{"compound": "tetragonal Ga2 Ge1 Mg1 N4", "space_group": "I-42m", "system": "anion: N", "method": "DFT (r2SCAN)", "energy of hydrolysis to NH3 [eV per H₂O]": -1.38}